{"compound": "α-cristobalite SiO2(101) surface with 4.9 single silanol groups/nm²", "system": "reaction O-H* + SiMeCl3 → O-SiMeCl2* + HCl (first ligand exchange), 1.63 nm² supercell", "method": "r²SCAN+rVV10", "equilibrium length of the product's newly created Si-O bond [Å]": 1.61}